Calculations on zinc-blende ScN (F-43m) with HLE17 yield a median optical transition energy of 5.587 eV.
Calculations on a (11-20)-oriented surface of Ti2PtCuAl2 (P-6m2) (8.7 Å thick film) with r2SCAN+SOC (remark: doubtful: it includes the strain energy of another functional's geometry) yield a surface formation energy of 1.91 J m-2.
Calculations on cadmium at the platinum position in Cu3Au-type Pt3In (substituted fraction x = 1/24) with SOGGA yield a near-Fermi-level density of states (DOS, window half-width ≈ 0.4 eV) of 0.612 states/eV per atom.
Calculations on neutral interstitial carbon in Nb2CSe2 (P-3m1) (35-site supercell) with HSE06 hybrid DFT yield a near-Fermi-level density of states (DOS, window half-width ≈ 0.4 eV) of 0.222 states/eV per atom.
With r2SCAN meta-GGA, we obtain for neutral mercury on the palladium site (next to 6 Hg and 3 La) in LaPdHg (P31m) (27-site supercell) a near-Fermi-level density of states (DOS, window half-width ≈ 0.4 eV) of 0.661 states/eV per atom.
Calculations on AuCu4Mg3Zn (Fmm2) with SevenNet-l3i5 (machine-learned potential) yield a G_VRH of 22.64 GPa, an isotropic Young's modulus in the Voigt–Reuss–Hill (VRH) scheme of 62.46 GPa, a frequency of the highest optical mode at Γ in the computed cell of 325.9 cm⁻¹, a formation energy referenced to the I4/mmm phases of AuCu4Zn4 and AuCu4Mg4 of -17.74 meV/atom, a VRH Poisson's ratio of 0.379 and an isotropic aggregate V_P of 4.013 km s⁻¹.
With r2SCAN meta-GGA, we obtain for bismuth at the tellurium position (3-fold site) in Fr2Zn2Te3 (P-1) (substituted fraction x = 1/15) an a-axis length of 4.472 angstrom, a cell length b of 7.853 angstrom, a unit-cell edge length c of 8.671 angstrom, an average distance from the impurity site to the 3 nearest atoms of 2.721 angstrom and a change in average atomic volume of -0.058 %.
With GGA-PBEsol, we obtain for a (11-20)-oriented surface of PdAu3Sn6 (P3m1) (6.8 Å thick film) a near-Fermi-level density of states (DOS, window half-width ≈ 0.2 eV) of 0.442 states/eV per atom.